Simulation summary

We ran DFT (PBEsol) on the band of the bend of CH bonded to two C and Hf (the 2nd highest in wavenumber of 6 such; 2 modes per cell) at the reacting site after the step O-H* + HfCp2Me2 → O-Hf(C5H5)2Me* + CH4 on α-cristobalite SiO₂(101) with a single-silanol density of 4.9 nm⁻² (in-plane cell area of 1.6 nm²) (remark: such values missed their lab check in r2SCAN+rVV10; the product may have lower forms) and found that its harmonic wavenumber (intensity-weighted mean) is 1225 cm-1.